Calculated properties

NbCu2 [P6/mmm, no. 191] by DFT-r2SCAN => N(E) within ~0.2 eV of E_F 0.276 states/eV per atom, Fermi-surface average of v_F 5.796 10⁵ m/s
AgFeS2O8 [C2/m], neutral O interstitial, 36-atom cell by PBEsol+DMFT (remark: not the ground state) => max. long-lived d moment (PM state) 4.740 μ_B, largest unscreened (instantaneous) d-shell local moment 4.765 μ_B
Mn2Au4Pd3 [C2/m, no. 12] by DFT-r2SCAN (remark: not the ground state) => enthalpy of formation -0.33 eV per atom
Ag2CdSiSe2Te2 [C2, no. 5] by DFT-r2SCAN => enthalpy of formation -0.32 eV per atom
Rh4NiZnIn2 [P4/mmm], neutral In vacancy (site 1 of 2), 32-atom cell by DFT-r2SCAN => N(E) within ~0.4 eV of E_F 0.587 states/eV per atom, spin polarization near the Fermi level -30.75 %, net spin magnetisation per cell 9.46 μ_B, largest local spin magnetic moment μ_spin 1.163 μ_B
VCoGe [Pnma, no. 62], (100) surface, 6.0 Å thick film by BEEF-vdW => vacuum work function 3.80 eV
CuInCrS4 [Imma, no. 74], Vac_In^{0} defect, supercell size: 28 atoms by DFT-PBEsol => N(E) within ~0.4 eV of E_F 0.568 states/eV per atom, spin polarization near the Fermi level 39.06 %, net spin magnetisation per cell 5.911 μ_B, largest local spin magnetic moment μ_spin 2.112 μ_B
Sc5As4S [I4/m, no. 87] by PET-OMat-S (machine-learned potential) => second-order elastic constant C44 41.11 GPa, Voigt-Reuss-Hill Poisson ratio ν_VRH 0.239, longitudinal wave velocity of the polycrystalline aggregate 5.891 km s⁻¹, polycrystalline transverse sound velocity 3.449 km s⁻¹, Debye temperature from elastic wave velocities 418.6 K
Hf6PtSe2 [P-62m, no. 189], (10-10) surface, 6.4 Å thick film by DFT-PBEsol => theoretical bandgap energy 0.00 eV
GeRhTe3, Rh_Te^{0} defect in a sheet, supercell size: 30 atoms by DFT-r2SCAN => thickness t measured between outermost atomic centres 3.319 Å, average outward displacement of the defect's nearest neighbors -0.067 Å, greatest distance moved by any host atom 0.298 Å
RbCo2Se2 [I4/mmm, no. 139] by DFT-HSE06 => net magnetization 1.00 μ_B/atom
TiNb2Mo3 [Cmm2, no. 35] by DFT-r2SCAN => N(E) within ~0.4 eV of E_F 0.920 states/eV per atom
Pt3SnSeS7 [Cm, no. 8] by r²SCAN+D3(BJ) => enthalpy of formation -0.52 eV per atom
InGaS3 [P61], Hf substituting for In, 1 in 6 by optB88-vdW (remark: doubtful: the moment doesn't fit the electron count, so bands are partly filled on this k-mesh) => net spin magnetisation per cell 0.875 μ_B, largest local spin magnetic moment μ_spin 0.303 μ_B
CaRhIrSn2 [P4/nmm, no. 129], (100) surface, 4.4 Å thick film by DFT-r2SCAN => theoretical bandgap energy 0.00 eV
Nb6MoRu [I4/mmm, no. 139], Ir_Ru defect, 1-in-4 replacement by DFT-r2SCAN => ΔE_sub -0.62 eV
Co4Cu [I4/m], (100) surface, 8.2 Å film by r²SCAN+rVV10 => vacuum work function 4.21 eV
Mg3Sc2SiO8 [Cm, no. 8], Mg_Sc^{0} defect (site 1 of 2), 28-atom supercell, elemental reference states by LAK (remark: doubtful: it includes the strain energy of another functional's geometry) => defect formation enthalpy ΔH_f 5.18 eV
SrTeH6 [C2/m] by DFT (LDA) => volume per atom 20.2 Å3/atom
AuSb2S2 [P-1, no. 2], Zn_Au defect, 1-in-6 replacement by DFT (LDA) (remark: doubtful: it includes the strain energy of another functional's geometry) => ΔE_sub 0.31 eV
MgScAu2 [Fm-3m, no. 225] by DFT-HSE06 (remark: doubtful: it includes the strain energy of another functional's geometry) => enthalpy of formation -0.76 eV per atom
Ti6Ni2N [C2/m, no. 12], (100) surface, 15.1 Å thick film by DFT-HSE06 => vacuum work function 4.71 eV
L12 CrPt3 [Pm-3m], (111) surface, 4.5 Å film by DFT-r2SCAN => theoretical bandgap energy 0.00 eV
TiTa5C3 [R3, no. 146] by mBEEF => N(E) within ~0.4 eV of E_F 0.460 states/eV per atom